amorphous InGaZnO4, O atom (bonded to 1 Ga and 2 Zn; 3.12 Å from the defect) at an O vacancy (charge +2; the missing O was bonded to 1 Ga and 2 Zn; nearest metals Zn at 2.6 Å, Zn at 2.8 Å, Zn at 2.9 Å, Ga at 2.9 Å and Ga at 3.5 Å) by r2SCAN meta-GGA (remark: not checked against measurements; a learned potential made the glass; without the cell's charged background, about 0.2 eV higher per unit of positive charge; with the core hole its sign may differ) → initial-state O 1s core-level shift (CLS) from the mean O binding energy in the defect-free film 0.20 eV, change in the atom's initial-state O 1s binding energy on introducing the defect 0.39 eV